{"formula": "amorphous Ga-Zn oxide (Ga:Zn = 1:2)", "case": "Ga atom (neighbours O at 1.84, 1.86 and 1.91 Å; H at 1.58 Å; nearest metal Zn at 2.96 Å; 1.58 Å from the defect) at an O vacancy holding one H (charge +1; as H on metal; the missing O was bonded to 1 Ga and 3 Zn; nearest metals Ga at 1.7 Å, Zn at 2.2 Å, Zn at 2.3 Å, Zn at 2.6 Å and Zn at 3.4 Å)", "xc": "LAK on r2SCAN geometries", "remark": "such values missed their lab check; a learned potential made the glass; the sign means little, as η is near 1", "⁷¹Ga C_Q [MHz]": 18.6, "quadrupole asymmetry parameter η": 0.98}
{"formula": "ZrSiO4", "sg": "I41/amd", "case": "Al on Si's site next to P on Si's site, charge 0, atom: O with 1 P at 1.54 Å and 2 Zr at 2.22 to 2.37 Å, 1.5 Å from the defect", "xc": "HSE06 ΔSCF on r2SCAN geometries", "remark": "such values missed their lab check", "O 1s core-level binding energy shift from the defect-free crystal [eV]": 1.13}
{"formula": "C vacancy with added 2 H near the interface of nitrided SiO2 on the polar faces of 4H-SiC", "case": "3.8 Å into the 4H-SiC from interface 1, the Si face, (0001), of 4H-SiC against nitrided SiO2", "xc": "r2SCAN", "remark": "one site in one model; not checked against measurements", "energy required to remove 2 H as free atoms, with the charge staying at +2 [eV]": 4.96, "energy required to remove 2 H as free atoms, with the charge staying at +1 [eV]": 4.94, "energy required to remove 2 H as free atoms, with the charge staying at 0 [eV]": 4.96, "energy required to remove 2 H as free atoms, with the charge staying at -1 [eV]": 4.60, "energy required to remove 2 H as free atoms, with the charge staying at -2 [eV]": 4.08, "binding energy (positive if bound) relative to 2 free H atoms (Fermi level at the VBM of 4H-SiC) [eV]": 4.96}
{"formula": "Zn diffusion along the Σ3 (111)[1-10] symmetric tilt grain boundary in fcc Cu", "xc": "r2SCAN", "remark": "this method missed its lab check", "segregation energy relative to the most stable site in bulk Cu (negative = favourable) [eV]": 0.00}
{"formula": "ferroelectric orthorhombic hafnium dioxide", "case": "magnesium replacing hafnium adjacent to silicon replacing hafnium (Mg_Hf–Si_Hf), charge -3, spin 1/2, about C1 symmetry, nucleus: Mg with 6 O at 2.11 to 2.27 Å, part of the defect, 3.19 Å from the atom with the most spin", "xc": "DD-PBE0 on HSE06 geometries", "remark": "the electron may be partly the host's own; the isotropic part lacks core polarization", "²⁵Mg isotropic hyperfine coupling constant [MHz]": -1.51, "b(²⁵Mg) = (A∥ − a)/2 [MHz]": -0.16}
{"formula": "H interstitial close to the Si(111)/Si3N4 interface", "case": "0.3 Å into the Si from interface 1, bonded to 1 N at charge +1, bonded to 1 Si at charge -1", "xc": "HSE06", "remark": "one site in one model; one charge is only metastable; its depth differs with its charge; this method missed its lab check; includes rebonding", "vertical (Franck–Condon) transition level from charge state 0 to +1, above E_V of Si [eV]": 0.51, "reorganization energy in the final charge state, q = 0 → +1 [eV]": 1.14, "ΔQ (+1/0) [amu^½ Å]": 8.7}
{"formula": "ZrSi2 (zirconium disilicide)", "sg": "Cmcm, #63", "case": "(100) cleavage, C49 structure, axes c < a < b, a cut that shares one atomic plane's atoms between the two sides, with 1 Zr and 1 Si per cell outermost on one side and 1 Zr and 3 Si per cell on the other", "xc": "r2SCAN", "remark": "r2SCAN probably overstates the clean faces' magnetism; this cut was chosen for its relaxed work, and a flat one may break fewer bonds", "normal traction T_n at rigid opening δ = 1.4 Å [GPa]": 15.9, "normal traction T_n at rigid opening δ = 1.9 Å [GPa]": 9.89, "normal traction T_n at rigid opening δ = 2.6 Å [GPa]": 3.75, "normal traction T_n at rigid opening δ = 3.6 Å [GPa]": 1.55}
{"formula": "pristine Mo(110)", "case": "band of the bend of CH bonded to two C and two Mo (mixed with the C-C stretch of CH bonded to two C and Mo; C-C stretch of CH bonded to two C and two Mo; the 2nd highest in wavenumber of 7 such; one mode per cell) at the reacting site after the step RuCp2 → Ru(C5H5)* + C5H5*, 1.1 nm² cell", "xc": "rev-vdW-DF2", "remark": "such values missed their lab check in r2SCAN+rVV10; the product may have lower forms", "ω_harm [cm^-1]": 1258}
{"formula": "4H-SiC", "sg": "P63mc", "case": "C on Si's site next to Ti on Si's site, 4H polytype, charge -1, C1 symmetry, local vibrational mode: the 2nd highest of 5, mostly of atoms other than the defect's C, in a phonon gap", "xc": "r2SCAN", "proportion of the vibrational mode's kinetic energy localised on one carbon atom 1.66 Å from the defect's carbon": 0.44, "proportion of the vibrational mode's kinetic energy localised on one carbon atom 1.70 Å from the defect's carbon": 0.09, "proportion of the vibrational mode's kinetic energy localised on one carbon atom 1.69 Å from the defect's carbon": 0.06, "KE(defect C)/KE(mode)": 0.05}
{"formula": "WC (tungsten carbide)", "sg": "P-6m2, #187", "case": "yttrium diffusing by the vacancy mechanism, on W's site, paired with a vacancy of W, rich limits set by the pure elements or spontaneous vacancies, ignoring other compounds", "xc": "RPBE on r2SCAN geometries", "remark": "the same calculation in r2SCAN missed its lab check; may not be converged with the cell's size; diffusion in real samples may be far faster", "activation energy for diffusion including vacancy formation in the tungsten-rich limit [eV]": 8.83, "activation energy for diffusion including vacancy formation in the carbon-rich limit [eV]": 8.42}
{"formula": "formation of neutral [Ru(H2PO4)2(OH)(H2O)3] and H⁺ from the [Ru(H2PO4)2(H2O)4]⁺ cation in water", "case": "ligand, in any protonation state: phosphate", "xc": "ωB97M-V/SMD//B3LYP-D4 with no outer waters and a literature proton hydration energy", "remark": "this method missed its lab check; the method's mean absolute error on like measurements is 4.1 log units", "acid dissociation exponent at 25 °C": -0.5, "ΔG° of reaction at 25 °C [kJ/mol]": -2.6}
{"formula": "shorted metal/ferroelectric/metal capacitor with a tetragonal PbTiO3 (001) film (space group P4mm) between a SrO-ended SrRuO3(001) bottom contact and an Ir(001) top contact", "case": "17 cation planes thick, ending in TiO2, cubic perovskite SrRuO3 and fcc Ir strained to fit the film, abrupt single-domain model, polarized away from the top interface, reached by spontaneous reversal from the opposite polarity", "xc": "TASK on r2SCAN+rVV10 geometries", "remark": "not checked against measurements; carriers spilled into the film in r2SCAN+rVV10, so barriers and fields reflect a pinned band edge, not the interface", "out-of-plane electric field in the film (negative when opposite to the polarization) [MV/cm]": -3.1}
{"formula": "vapor-phase reaction MeCpPtMe3 + TiCl4 ⟶ MeCpPtMe2Cl + Ti(CH3)Cl3", "xc": "ωB97M-V//ωB97X-D3(BJ)", "κ_Eckart (highest TS, 100 °C)": 1, "κ_Eckart (highest TS, 200 °C)": 1, "κ_Eckart (highest TS, 300 °C)": 1, "κ_Eckart (highest TS, 400 °C)": 1}
{"formula": "all-amorphous Al2O3-on-InGa3Zn2O8 stack", "case": "Ga atom (bonded to 4 O at 1.85 to 1.92 Å and 1 H at 1.95 Å; bonded to the added H; 1.0 Å into the amorphous InGa3Zn2O8 from the interface) at an O vacancy with added 2 H (charge +2; 0.1 Å into the amorphous Al2O3 from the interface) in a stack", "xc": "HSE06", "remark": "one small model of the interface; includes a wider rearrangement of the stack", "IAO partial charge on Ga in the ground state [e]": 1.05}
{"formula": "MgO", "sg": "Fm-3m", "case": "Hg on Mg's site, net spin 2 μB at charge +2 and 1 μB at charge +1", "xc": "DD-r2SCAN", "remark": "such values missed their lab check", "vertical optical emission energy, conduction band to defect, charge +2 before capture [eV]": 6.05, "vertical excitation energy from the defect level to the CBM, initial charge state +1 [eV]": 8.26, "vertical PL energy, valence band hole captured by the defect at q = +1 [eV]": 0.36, "vertical valence-band-to-defect transition energy, initial charge +2 [eV]": 2.58}
{"formula": "pristine Rh(111)", "case": "band of the skeletal bend at CH bonded to two C and Rh (mixed with the skeletal bend at Rh bonded to two C and 9 Rh; the highest in wavenumber of 3 such; one mode per cell) at the reacting site before the step C5H5* + H* → CpH (earlier: CpH dissociates at a bond to H), 1.0 nm² cell", "xc": "r2SCAN+rVV10", "portion of the band attributable to the stated motion [%]": 60}
{"formula": "monoclinic ZrO2", "sg": "P21/c", "case": "Mo on Zr's site, charge -1, spin 3/2, about C1 symmetry, nucleus: O with 3 Zr at 2.13 to 2.26 Å and 1 Mo at 2.22 Å, 2.22 Å from the atom with the most spin", "xc": "HSE06", "Fermi contact hyperfine coupling a_iso of ¹⁷O [MHz]": -3.53, "anisotropic part b of the ¹⁷O hyperfine interaction (A∥ = a_iso + 2b) [MHz]": 1.34, "quadrupolar coupling constant χ of oxygen-17 [MHz]": -0.82, "η": 0.51, "net spin within the atom's Voronoi cell [electrons]": 0.061, "site-projected net spin of s character (PAW sphere) [electrons]": 0.001}
{"formula": "adsorbate-free Y2O3(111) in the bixbyite structure", "case": "surface Y atom (bonded to 5 O, and to Cl of the adsorbate; 0.9 Å below the adsorbate-free surface's top heavy atom; one of 3 alike) beside reacted HCl (split into Cl (on Y) and H (on O)), coverage 0.52 per nm²", "xc": "HSE06 ΔSCF on r2SCAN+rVV10 geometries", "remark": "its lab check passed, but had no case like this; its calibration, in a metal, may not carry over; other products may be lower; less sure for a transition metal in a compound", "Y 3d5/2 binding energy (referenced to the vacuum level of the adsorbate-free surface, calibrated to one measured line) [eV]": 161.19}
{"formula": "amorphous oxide of Ga and Zn in the atomic ratio 2:1", "case": "O atom (bonded to 3 Ga; 3.33 Å from the defect) at interstitial H (charge +1; as a hydroxyl; nearest metals Ga at 2.3 Å, Ga at 2.5 Å, Ga at 2.5 Å, Ga at 2.7 Å and Zn at 2.8 Å)", "xc": "r2SCAN", "remark": "such values missed their lab check; a learned potential made the glass; includes a lasting rearrangement of the glass", "C_Q (e²qQ/h) of ¹⁷O [MHz]": 5.56, "quadrupole asymmetry parameter η": 0.09}
{"formula": "BeTe (beryllium telluride)", "sg": "F-43m, #216", "case": "in tension along [100], other stresses relaxed", "xc": "r2SCAN", "remark": "past the first instability in r2SCAN", "frequency of the softest non-translational phonon mode in a small supercell under 30% tensile strain (negative values denote imaginary modes) [THz]": -1.67, "frequency of the softest non-translational phonon mode in a small supercell under 32.5% tensile strain (negative values denote imaginary modes) [THz]": -2.69, "frequency of the softest non-translational phonon mode in a small supercell under 35% tensile strain (negative values denote imaginary modes) [THz]": -3.99, "frequency of the softest non-translational phonon mode in a small supercell under 40% tensile strain (negative values denote imaginary modes) [THz]": -6.66}
{"formula": "α-Al2O3", "sg": "R-3c", "case": "Rh on Al's site, charge +1, spin 1/2, about C1 symmetry, nucleus: O with 3 Al at 1.89 to 2.05 Å and 1 Rh at 1.98 Å, 1.98 Å from the atom with the most spin, mean of 2 alike", "xc": "HSE06", "Fermi contact hyperfine coupling a_iso of ¹⁷O [MHz]": -1.81, "anisotropic part b of the ¹⁷O hyperfine interaction (A∥ = a_iso + 2b) [MHz]": -4.94, "quadrupolar coupling constant χ of oxygen-17 [MHz]": -4.31, "η": 0.82, "net spin within the atom's Voronoi cell [electrons]": 0.020, "net p-electron spin within the atom's projector augmented-wave sphere [electrons]": 0.014}
{"formula": "a shorted capacitor of polar (Pca21) Hf0.5Zr0.5O2 (001) between Au(111) electrodes", "case": "8 cation planes thick, ordered alloy, fcc Au strained to fit the film, abrupt single-domain model, polarization counted from cubic fluorite, polarized from bottom to top, with one O moved from the film's outermost layer into the electrode at the top interface, one per 79 Å², neutral cell, planes counted from the interface that the polarization points away from", "xc": "r2SCAN+rVV10", "remark": "not checked against measurements; an electrode reconstructed; the defect may be spread over several sites", "average Bader charge of the cations in cation plane 1 [e]": 2.61, "average Bader charge of the cations in cation plane 2 [e]": 2.67, "average Bader charge of the cations in cation plane 3 [e]": 2.68, "average Bader charge of the cations in cation plane 4 [e]": 2.68, "average Bader charge of the cations in cation plane 5 [e]": 2.68, "average Bader charge of the cations in cation plane 6 [e]": 2.68}
{"formula": "CCCHCC adsorbed on the mixed aluminum/cobalt-terminated (110) face of CoAl already covered with 4.4 oxygen atoms per square nanometer", "case": "0.91 nm² cell", "xc": "r2SCAN+rVV10//rev-vdW-DF2", "remark": "the same calculation in rev-vdW-DF2 missed its lab check on clean surfaces; the layer rearranges into a lower form than its reference; the slab's lower magnetic state isn't used", "ΔE_f [CH4(g)/H2(g) reference] [eV]": 7.37, "adsorption energy difference from the bare surface (positive if weaker) [eV]": -0.11}
{"formula": "amorphous phase of In-Ga-Zn-O with 3:2:1 cation stoichiometry", "case": "O atom (bonded to 2 In, 1 Ga and 1 Zn; 3.35 Å from the defect) at interstitial H (charge +1; as a hydroxyl; nearest metals In at 2.4 Å, In at 2.6 Å, Ga at 3.0 Å, In at 3.1 Å and In at 3.3 Å)", "xc": "LAK on r2SCAN geometries", "remark": "such values missed their lab check; a learned potential made the glass", "C_Q (e²qQ/h) of ¹⁷O [MHz]": -2.86}